Calculated properties

NH adsorbed on Ru(10-15) / RPBE//rev-vdW-DF2 (remark: the same calculation in rev-vdW-DF2 missed its lab check) / formation energy (against NH3(g) and H2(g)): -0.21 eV